DFT results

Q: What does PET-OMat-S (machine-learned potential) give for Sn3GeO8 (space group Pmmm, #47) (+2.25% shear strain between [001] and [010])?
A: The energy difference ΔE with respect to the unstrained lattice is 0.662 meV/atom and the shear stress is 0.891 GPa.

Task: estimate the PET-OMAD-S (machine-learned potential) result for ZrTiN2 (space group P3m1, #156) (+1% biaxial strain in the (0001) plane, other dimensions held).
Answer: energy difference ΔE with respect to the unstrained lattice 3.595 meV/atom and mean biaxial stress (tension positive) 5.346 GPa

Q: What does MACE-MPA-0+D3(BJ) (machine-learned potential) give for YSc4N5 (space group R-3m, #166) (+1% uniaxial strain along [0001], other dimensions held)?
A: The energy difference ΔE with respect to the unstrained lattice is 1.561 meV/atom and the applied uniaxial stress (σ > 0 for tension) is 4.182 GPa.

Task: estimate the r2SCAN result for Nb2O5 (space group Cmmm, #65) (-0.8% uniaxial strain along [100]) (remark: doubtful: it includes the strain energy of another functional's geometry).
Answer: energy difference ΔE with respect to the unstrained lattice 2.179 meV/atom

Q: What does PET-OMat-S (machine-learned potential) give for TiSiO4 (space group I-4, #82) (+1% biaxial strain in the (110) plane, other dimensions held)?
A: The energy difference ΔE with respect to the unstrained lattice is 2.971 meV/atom and the mean biaxial stress (tension positive) is 2.250 GPa.

Q: What does SevenNet-l3i5 (machine-learned potential) give for wurtzite InP (+0.8% uniaxial strain along [1-100])?
A: The energy difference ΔE with respect to the unstrained lattice is 0.489 meV/atom and the applied uniaxial stress (σ > 0 for tension) is 0.741 GPa.

Task: estimate the PBEsol result for an isolated sheet of Al2TeSe (+1% biaxial strain in its plane).
Answer: energy difference ΔE with respect to the unstrained lattice 1.542 meV/atom and mean in-plane stress (σ_xx + σ_yy)/2 (negative in compression) 0.791 N/m

Task: estimate the PBE result for YIn2GaO6 (space group R3) (-1% uniaxial strain along [1-100]).
Answer: energy difference ΔE with respect to the unstrained lattice 0.658 meV/atom and applied uniaxial stress (σ > 0 for tension) -1.678 GPa

Q: What does GFN1-xTB (tight binding) give for GeSi5N8 (space group Pm, #6) (+2% biaxial strain in the (001) plane, other dimensions held)?
A: The energy difference ΔE with respect to the unstrained lattice is 11.82 meV/atom and the mean biaxial stress (tension positive) is 7.890 GPa.

Q: What does r2SCAN give for an isolated sheet of HfTiS2Se2 (+1.6% biaxial strain in its plane)?
A: The energy difference ΔE with respect to the unstrained lattice is 5.642 meV/atom and the mean in-plane stress (σ_xx + σ_yy)/2 (negative in compression) is 1.452 N/m.

Q: What does PBE give for Au2CuIn (space group P4/mmm) (+3% biaxial strain in the (001) plane, other dimensions held) (remark: doubtful)?
A: The energy difference ΔE with respect to the unstrained lattice is 18.45 meV/atom.

Task: estimate the PBEsol result for Si2CGe (space group P-4m2) (+2% uniaxial strain along [110]).
Answer: energy difference ΔE with respect to the unstrained lattice 2.902 meV/atom and applied uniaxial stress (σ > 0 for tension) 3.325 GPa

Task: estimate the MACE-MPA-0 (machine-learned potential) result for SnGe3Si2N8 (space group Pm, #6) (-1.5% uniaxial strain along [100]).
Answer: energy difference ΔE with respect to the unstrained lattice 1.244 meV/atom and applied uniaxial stress (σ > 0 for tension) -2.086 GPa

Q: What does PBEsol give for Al3P2As (space group Imm2, #44) (+2% uniaxial strain along [001])?
A: The energy difference ΔE with respect to the unstrained lattice is 2.103 meV/atom and the applied uniaxial stress (σ > 0 for tension) is 1.647 GPa.

Q: What does MACE-MPA-0 (machine-learned potential) give for Co4GeSi3 (space group R3) (+1% biaxial strain in the (0001) plane)?
A: The energy difference ΔE with respect to the unstrained lattice is 2.917 meV/atom and the mean biaxial stress (tension positive) is 4.116 GPa.

Task: estimate the MACE-MPA-0+D3(BJ) (machine-learned potential) result for Pb3ZrTi2O9 (space group Pm, #6) (+1.2% biaxial strain in the (001) plane).
Answer: energy difference ΔE with respect to the unstrained lattice 2.260 meV/atom and mean biaxial stress (tension positive) 2.221 GPa